Computed values

| Compound | Symmetry | Theory | Result |
|---|---|---|---|
| Pd5Al2Si | Pbam, No. 55 | r2SCAN | bare Drude plasma energy 4.45 eV; minimum unscreened plasma energy over polarizations 3.94 eV; energy of the lowest-lying plasmon 18.25 eV; plasmonic quality factor −ε_1/ε_2 at 633 nm 0.34; opaque-surface solar absorptance α_sol 36 %; fraction of daylight transmitted by a 10-nm-thick film 33 % |
| Pt5Cu4Zn | P4/mmm, No. 123 | r2SCAN | bare Drude plasma energy 6.65 eV; minimum unscreened plasma energy over polarizations 5.82 eV; plasmonic quality factor −ε_1/ε_2 at 633 nm 0.63; opaque-surface solar absorptance α_sol 31 %; fraction of daylight transmitted by a 10-nm-thick film 29 %; energy width ΔE of the hyperbolic window 0.00 eV |
| Hf2ZrAs | Cmcm | r2SCAN | bare Drude plasma energy 3.24 eV; minimum unscreened plasma energy over polarizations 2.09 eV; energy of the lowest-lying plasmon 18.48 eV; opaque-surface solar absorptance α_sol 47 %; fraction of daylight transmitted by a 10-nm-thick film 22 %; energy width ΔE of the hyperbolic window 0.06 eV |
| YRu4Sb12 | Im-3, No. 204 | r2SCAN | bare Drude plasma energy 1.82 eV; energy of the lowest-lying plasmon 16.61 eV; opaque-surface solar absorptance α_sol 51 %; fraction of daylight transmitted by a 10-nm-thick film 19 %; absorptive part ε_2 of the interband dielectric function averaged from 800 to 2500 nm 13 |